Calculated properties

Formula, Space group, Theory, B0 [GPa]
Ti2Nb3Co4CuGe5, I-4m2, r2SCAN meta-GGA, 175